{"formula": "(CH3)2NNH2/Ru(0001) precovered with hfac at a density of 1.3 nm⁻²", "case": "1.59 nm² cell, hfac: hexafluoroacetylacetonate", "xc": "rev-vdW-DF2", "remark": "this method missed its lab check on clean surfaces; the clean surface's cell may differ in width", "adsorption energy difference from the bare surface (positive if weaker) [eV]": -0.67}